crystal	space group	case	functional	remark	energy of the lowest plasmon for the best-conducting or the mean polarisation [eV]
RhPdAl2	Fm-3m	-	r²SCAN, for the best-conducting or the mean polarisation	above a zero of ε1 at 2.40 eV that is too damped to count	19.31
Y2RhAg	Fm-3m, no. 225	wavelength: 633, thickness: 10	PBEsol, for the best-conducting or the mean polarisation	above a zero of ε1 at 1.85 eV that is too damped to count	10.78
YCuAsO	P4/nmm, no. 129	wavelength: 1064, thickness: 10	r²SCAN, for the best-conducting or the mean polarisation	-	1.78
TeSe	C2/m, no. 12	-	r²SCAN+rVV10, for the best-conducting or the mean polarisation	-	6.12
CsLiCu2Se3	P42/mmc, no. 131	-	r²SCAN, for the best-conducting or the mean polarisation	-	1.78
Mg5RhPb	P4/mmm, no. 123	-	r²SCAN, for the best-conducting or the mean polarisation	above a zero of ε1 at 1.34 eV that is too damped to count	11.88
Mg4PdAu3	Im-3m, no. 229	-	r²SCAN, for the best-conducting or the mean polarisation	above a zero of ε1 at 5.23 eV that is too damped to count	13.42
YSc6Se8	Immm	-	r²SCAN, for the best-conducting or the mean polarisation	-	1.89
Cu15O8	R-3m, no. 166	-	r²SCAN, for the best-conducting or the mean polarisation	above a zero of ε1 at 0.75 eV that is too damped to count	5.57
La4Al3	P6/mmm, no. 191	-	r²SCAN, for the best-conducting or the mean polarisation	above a zero of ε1 at 1.07 eV that is too damped to count	11.65
Rb11Ag3O5	R3m	-	r²SCAN+rVV10, for the best-conducting or the mean polarisation	-	1.83
Sr3DyO4	C2/m, no. 12	-	r²SCAN+rVV10, for the best-conducting or the mean polarisation	-	2.19
TiW2Os	F-43m, no. 216	-	r²SCAN, for the best-conducting or the mean polarisation	above a zero of ε1 at 0.49 eV that is too damped to count	16.20
ScThS3	Cmcm	-	r²SCAN, for the best-conducting or the mean polarisation	above a zero of ε1 at 1.38 eV that is too damped to count	18.61
ZnSn3O6	Ia-3, no. 206	-	r²SCAN, for the best-conducting or the mean polarisation	-	1.58
Cu3InS4	I-42m, no. 121	-	r²SCAN+rVV10, for the best-conducting or the mean polarisation	-	1.92
Li2MgGa4	P63/mmc, no. 194	-	r²SCAN, for the best-conducting or the mean polarisation	above a zero of ε1 at 0.77 eV that is too damped to count	13.65
Ge2Se3	R-3m, no. 166	-	r²SCAN, for the best-conducting or the mean polarisation	above a zero of ε1 at 1.31 eV that is too damped to count	18.69
LaMnO3	Pnma	-	r²SCAN, for the best-conducting or the mean polarisation	-	1.87
Sc5O6	C2/m, no. 12	-	r²SCAN, for the best-conducting or the mean polarisation	-	2.93
gallium bismuthide	P4/nmm, no. 129	-	r²SCAN+rVV10, for the best-conducting or the mean polarisation	above a zero of ε1 at 0.81 eV that is too damped to count	13.75
Y2Hg9Ge4F24	P-1, no. 2	wavelength: 633, thickness: 10	r²SCAN+D4, for the best-conducting or the mean polarisation	-	4.30
LaTa2O6	P4/mmm	-	r²SCAN, for the best-conducting or the mean polarisation	-	1.85
Ga7Hf8N8S2Cl4	P-3, no. 147	wavelength: 633, thickness: 10	r²SCAN+rVV10, for the best-conducting or the mean polarisation	-	3.08